Q: What does PBE0-D3(BJ)/SMD//B3LYP-D4 give for the aqueous cleavage of the Si-H bond of SiH(NH2)2-H (a cluster model of hydrogen-rich nitride or polysilazane) by water (3 further explicit waters, in pure water, associative path) (remark: this method missed its lab check; in ωB97M-V/SMD it lies below a neighboring minimum, so is no barrier from that side)?
A: The Gibbs energy of the second transition state relative to the separated reactants (2 H transfers, 25 °C) is 38.9 kJ/mol.

Q: What does ωB97M-V/SMD//B3LYP-D4 give for the breaking of the Si-O bond in a cluster model of SiO2, SiF3-OSiH3, on reaction with HF in the aqueous phase (no further explicit waters, etchant at 1 mol/L, associative path) (remark: this method missed its lab check; no saddle was found, so a constrained structure stands in for it; in ωB97M-V/SMD it lies below a neighboring minimum, so is no barrier from that side)?
A: The Gibbs energy of the second transition state relative to the separated reactants (Si-O breaks, 25 °C) is 17.8 kJ/mol.

Q: What does ωB97M-V/C-PCM//B3LYP-D4 give for Si-O bond breaking in SiF3-OSi(CH3)3 by water attack in aqueous solution, as a cluster model of a silylated oxide or low-k film (3 further explicit waters, in pure water, associative path) (remark: this method missed its lab check; in ωB97M-V/SMD it lies below a neighboring minimum, so is no barrier from that side)?
A: The Gibbs energy of the second transition state relative to the separated reactants (H transfer, 25 °C) is 36.0 kJ/mol.

Q: What does ωB97M-V/C-PCM//B3LYP-D4 give for hydrolytic cleavage of the germanium–silicon bond of the SiGe model compound GeH(SiH3)(OH)-SiH3 facilitated by aqueous H3PO4 (3 further explicit waters, etchant at 1 mol/L, direct path with no adduct) (remark: this method missed its lab check; in ωB97M-V/SMD it lies below a neighboring minimum, so is no barrier from that side)?
A: The Gibbs energy of the second transition state relative to the separated reactants (H transfer, 25 °C) is 172.4 kJ/mol and the Gibbs energy of the third transition state relative to the separated reactants (2 H transfers, 25 °C) is 170.5 kJ/mol.

Q: What does ωB97M-V/C-PCM//B3LYP-D4 give for the aqueous cleavage of the Si-O bond of Si(OH)F2-OH by F⁻ with NH4⁺ (3 further explicit waters, etchant at 1 mol/L, its parts already together, associative path) (remark: this method missed its lab check; in ωB97M-V/SMD it lies below a neighboring minimum, so is no barrier from that side)?
A: The Gibbs energy of the second transition state relative to the separated reactants (2 H transfers, 25 °C) is 26.4 kJ/mol.

Q: What does ωB97M-V/C-PCM//B3LYP-D4 give for the cleavage of the Sn–O bond by aqueous F⁻ in the SnF3-OSn(OH)3 cluster model of SnO2 (3 further explicit waters, etchant at 1 mol/L, a path on which the metal first binds the new group) (remark: this method missed its lab check; no saddle was found, so a constrained structure stands in for it; includes the metal's uptake of water; the metal may hold too few waters; forms with a further bridge, which can be much lower, were left out)?
A: The Gibbs energy of the second transition state relative to the separated reactants (Sn-O breaks, 25 °C) is -145.9 kJ/mol.

Task: estimate the r²SCAN-D4/SMD//B3LYP-D4 result for rupture of the Si–O linkage of Si(OSiH3)3-OSiH3 (a molecular model of SiO2) on attack by HF together with HCl in water (3 further explicit waters, etchant at 1 mol/L, its parts already together, associative path) (remark: this method missed its lab check; in ωB97M-V/SMD it lies below a neighboring minimum, so is no barrier from that side).
Answer: Gibbs energy of the second transition state relative to the separated reactants (H transfer, 25 °C) 58.3 kJ/mol

Q: What does LC-ωPBE-D3(BJ)/SMD//B3LYP-D4 give for Si–O bond cleavage in Si(OSiH3)(OH)2-OSiH3 (a cluster model of SiO2) by HF2⁻ in aqueous solution (2 further explicit waters, etchant at 1 mol/L, associative path) (remark: this method missed its lab check; in ωB97M-V/SMD it lies below a neighboring minimum, so is no barrier from that side)?
A: The Gibbs energy of the second transition state relative to the separated reactants (H transfer, 25 °C) is 38.2 kJ/mol.